Computed values

C14H24N2NiO15P4 (#15), 1 GPa by r2SCAN+rVV10 → net magnetization 0.0 Bohr magnetons per atom
FeAlGe (Pnma) by WC → net magnetization 0.3 Bohr magnetons per atom
Sr2Mn4Si3Ge (#38), 2 GPa by hybrid DFT (HSE06) → net magnetization 1.4 Bohr magnetons per atom
TaMnPd6 (#123), 15 GPa by hybrid DFT (HSE06) → net magnetization 0.6 Bohr magnetons per atom